With r2SCAN molecular dynamics, we obtain for the recoil ejection of O from the surface of fluorinated monoclinic ZrO2(-111), with 18.0 F per nm² (kick 50° from the outward normal at a random open azimuth to the O atom, which has 3 O-Zr bonds to the surface and lies 1.89 Å below the highest atom, 1.33 nm² cell at 0 K) (remark: not checked against measurements) an outward kinetic energy left to the O once it has escaped (estimated after a recoil of 16.4 eV) of 1.74 eV and an outward kinetic energy left to the O once it has escaped (estimated after a recoil of 21.17 eV) of 4.78 eV.
Calculations on the recoil ejection of O from the surface of clean TiN(100) surface after addition of 16.8 O/nm² (T = 0 K, cell area A = 0.71 nm², outward recoil ⊥ surface, O bound to 2 substrate Ti atoms, height −3.24 Å relative to the topmost atom) with r2SCAN molecular dynamics (remark: not checked against measurements) yield an outward kinetic energy left to the O once it has escaped (estimated after a recoil of 10.56 eV) of 0.47 eV and an outward kinetic energy left to the O once it has escaped (estimated after a recoil of 12.41 eV) of 2.57 eV.